Calculations on HfTi3N4 (Pm-3m) with derived from Eliashberg theory (on r2SCAN's linear response, with PBEsol's spin-orbit correction) yield a clean-limit depairing current density of 217 MA/cm².